We ran GGA-PBEsol on tetragonal (P42/nmc) Hf0.5Zr0.5O2:Sc with Sc at a cation-site fraction of 12.5% and compensating V_O at an O-site fraction of 3.12% (film constrained in plane to the (111) net of the polar phase, biaxially strained by 0%, own lowest-energy orientation, alloy modeled by one Hf14Zr14Sc4O62 SQS) (remark: not checked against measurements) and found that its shortest axis of the pseudocubic unit cell is 5.055 Å, its intermediate edge length of the pseudocubic cell is 5.056 Å and its largest of the three pseudocubic cell lengths is 5.135 Å.
We ran rev-vdW-DF2 on CH3NC(CH3)(O)NCH3 adsorbed on Ir(111) and found that its adsorbate net charge from Bader charge analysis is -0.67 e, its adsorbate-induced work function change, one adsorbate per 1.03 nm² is -1.28 eV and its highest harmonic vibrational frequency of the adsorbate is 3056 1/cm.
We ran RPBE//r2SCAN+rVV10 on the reaction Cl* + H* → HCl(g) (recombinative desorption) at two neighbouring top atoms (Ga-Cl and Ga-H) on otherwise H-covered GaN(0001) (H on three top atoms in four, 1.05 nm² cell) (remark: not checked against measurements) and found that its ΔE to the non-interacting products (reaction energy) is 2.83 eV.
We ran transition-state theory on optB88-vdW//r2SCAN+rVV10 on the reaction Hf(NEtMe)4 → C12H31HfN4* + H* (by C-H scission; Hf(NEtMe)4 = tetrakis(ethylmethylamido)hafnium) at a full inhibitor layer of ethanol (bound by EtOH → C2H5O* + ½ H2; 6.7 per nm²), less one molecule per cell, on clean W(110) (surface cell area 1.48 nm², p = 10 Pa) (remark: not checked against measurements; assumes that the H is carried off; the reference layer relaxed to a lower form; with estimated vibrations) and found that its log10 of net reaction events per site per second at 150 °C, disregarding competing reactions is -17.2, its log10 of net reaction events per site per second at 250 °C, disregarding competing reactions is -15.3 and its log10 of net reaction events per site per second at 350 °C, disregarding competing reactions is -14.0.
When an O atom (bonded to 3 In; 2.81 Å from the defect) at interstitial H (charge +1; as a hydroxyl; nearest metals Zn at 2.6 Å, In at 2.7 Å, Zn at 2.8 Å, In at 2.9 Å and In at 3.2 Å) in amorphous indium-zinc oxide (5:1 In:Zn) is calculated with HSE06 on r2SCAN geometries (remark: such values missed their lab check; a learned potential made the glass), the ¹⁷O quadrupolar coupling constant C_Q is 5.09 MHz.
When the reaction WCl5(g) + 9/2 SiH2Cl2(g) → WSi2(s) + 5/2 SiCl2(g) + 9 HCl(g) is calculated with r2SCAN+rVV10//rev-vdW-DF2 (remark: this method missed its lab check, putting depositions too far uphill), the electronic energy change of the reaction, ΔE is 7.11 eV, the Gibbs reaction energy at 200 °C, all gases at 1 bar each is 3.13 eV, the Gibbs reaction energy at 300 °C, all gases at 1 bar each is 2.36 eV and the Gibbs reaction energy at 400 °C, all gases at 1 bar each is 1.59 eV.
We ran HSE06+D3(BJ)//r2SCAN+rVV10 on a single Cu adatom on monolayer MoSe2 (before reaction with the surface) (remark: the same calculation in r2SCAN+rVV10 missed its lab check) and found that its energy released on adsorbing a free atom from vacuum (positive if exothermic) is 1.38 eV.
We ran transition-state theory on optB88-vdW//r2SCAN+rVV10 on tricarbonyl(cycloheptatriene)molybdenum adsorbed on a full inhibitor layer of butanal (bound by butanal → C4H7O* + ½ H2; 5.6 per nm²) on TiN (100), bare (simulation cell cross-section 1.78 nm²) (remark: not checked against measurements; its electronic state is in doubt; with estimated vibrations) and found that its log10(k_des/s⁻¹) for molecular desorption at 150 °C is 9.2, its log10(k_des/s⁻¹) for molecular desorption at 250 °C is 10.9 and its log10(k_des/s⁻¹) for molecular desorption at 350 °C is 12.0.
We ran LAK on r2SCAN geometries on an O atom (bonded to 2 In and 2 Zn at 2.02 to 2.20 Å) in amorphous InGaZnO4 of low density (4.75 g/cm³) (defect-free, quenched sample 7) (remark: such values missed their lab check; a learned potential made the glass) and found that its ¹⁷O quadrupolar coupling constant C_Q is 1.88 MHz.
When the transition state for the gas-phase ligand-exchange reaction Ti(CH3)Cl3 + AlH3 → TiHCl3 + AlH2(CH3) (step 1 of 2 on the singlet surface) is calculated with ωB97X-D3(BJ), the d(Al–C) for the bond formed by the reaction is 2.78 Å and the MBO of the Al–C bond that forms in the reaction is 0.12.
When the asymmetric 48.9° grain boundary (1 -4 0)/(-10 -2 7) (Σ51) in fluorite CoSi2 is calculated with r²SCAN, the radius of the largest empty sphere, measured to the nearest nucleus is 2.45 Å.
When the gas-phase ion-pair process e + SnH2F → SnH2⁺ + F⁻ + e with the cation as an ion–neutral complex is calculated with r2SCAN-D4//ωB97X-D3(BJ) (remark: not checked against measurements), the 0 K thermochemical limit for the reaction is 8.59 eV.
When a Zn atom (bonded to 4 O; 3.75 Å from the defect) at an O vacancy (charge 0; the missing O was bonded to 4 Zn; nearest metals Zn at 1.7 Å, Zn at 1.9 Å, Zn at 1.9 Å, Zn at 3.0 Å and In at 3.4 Å) in amorphous In-Ga-Zn oxide (In:Ga:Zn = 1:1:4) is calculated with r²SCAN (remark: such values missed their lab check; a learned potential made the glass), the C_Q(⁶⁷Zn) is 18.4 MHz and the asymmetry parameter of the nuclear quadrupole interaction is 0.75.
When the first intermediate in the aqueous cleavage of the Si-N bond of Si(OSiH3)(NH2)2-NHSiH3 (a cluster model of silicon oxynitride) by F⁻ (3 further explicit waters, etchant at 1 mol/L, associative path; at this point: adduct) is calculated with ωB97M-V/SMD//B3LYP-D4, the Wiberg bond order between the central Si and the leaving N is 0.73, the IAO partial charge of the central Si is 1.77 e, the q_IAO(leaving N) is -1.18 e and the WBI of the newly formed Si–F bond is 0.41.
We ran detailed balance with unit sticking on RPBE//rev-vdW-DF2 on SiBr2 adsorbed on Mo(111) (remark: the same calculation in rev-vdW-DF2 missed its lab check on binding energies) and found that its log10 k_des(200 °C) in s⁻¹ is -12.6, its log10 k_des(300 °C) in s⁻¹ is -7.5 and its log10 k_des(400 °C) in s⁻¹ is -4.0.
When a Si dangling bond (backed by two O and one Ge) near the interface of SiO2 on Ge(001) (1.1 Å into the amorphous SiO2 from interface 2, total charge 0, reaction: Si• + HF → Si-F + H) is calculated with r2SCAN+rVV10 (remark: one path at one site in one model; the released atom ends up bonded, not free; not checked against measurements), the Ea (forward) is 0.12 eV.